r2SCAN run on Cu2ZnGeSe2S2 (Pmn21) finished: atomic volume = 20.1 Å³ per atom
r2SCAN+rVV10 run on YBr3 (R-3), at 300 K finished: cubic-to-harmonic force ratio in percent at classical thermal displacements = 22, Γ_4ph as a percentage of Γ_total for heat-carrying phonons = 25, 100 × κC/(κP + κC) = 10
HSE06 run on Dy(SeO3)Cl (Pnma) finished: ε_inf = 3.06, RI = 1.75, birefringence = 0.091, sub-bandgap reflectance = 0.074, αe = 10.8 Å³ per formula unit
r2SCAN run on Al2WO6 (P-31m) (remark: without LO-TO splitting) finished: maximum zone-center phonon frequency (no LO-TO splitting) = 879 1/cm